Computed values

Task: estimate the r²SCAN+rVV10 result for zirconium(IV) molybdate (ZrMo2O8) [#164].
Answer: total magnetic moment per atom 0.00 μB/atom

Q: What does GGA-PBEsol give for CaFe2AsN [#63]?
A: The total magnetic moment per atom is 0.00 μB/atom.

Q: What does r²SCAN+rVV10 give for Rb2Ni3O4 [#166]?
A: The total magnetic moment per atom is 0.00 μB/atom.

Q: What does r²SCAN give for NaMgIrH6 [#156]?
A: The total magnetic moment per atom is 0.00 μB/atom.

Task: estimate the HSE result for Cs2VP2 [Ibam].
Answer: total magnetic moment per atom 0.00 μB/atom

Task: estimate the r²SCAN result for Co3Cr3Se8 [#166].
Answer: total magnetic moment per atom 0.21 μB/atom

Task: estimate the r²SCAN result for Ta5GeB2 [I4/mcm].
Answer: total magnetic moment per atom 0.00 μB/atom

Q: What does GGA-PBE give for Heusler Ru2TaAl?
A: The total magnetic moment per atom is 0.00 μB/atom.

Task: estimate the r²SCAN result for europium(II) metasilicate (EuSiO3) [#36] (remark: the magnetic order is undecided).
Answer: total magnetic moment per atom 1.40 μB/atom

Q: What does r²SCAN+U give for MnF3 [Fmmm]?
A: The total magnetic moment per atom is 0.00 μB/atom.

Task: estimate the r²SCAN result for LiFe4ScO8 [#160].
Answer: total magnetic moment per atom 0.71 μB/atom

Q: What does r²SCAN give for Lu2NiPb2 [#12]?
A: The total magnetic moment per atom is 0.00 μB/atom.